Calculated properties

Formula  Symmetry  Theory  Density of states within about 0.4 eV of the Fermi level [states/eV per atom]  Spin polarisation near the Fermi level [%]  Shear modulus (Hill average) [GPa]  Young's modulus (Hill average) [GPa]  Elastic constant C11 [GPa]  Elastic constant C12 [GPa]
Co7 Pd2 Y3  R-3m  DFT (PBEsol)  1.172  -55.18  43.21  118.0  216.9  126.9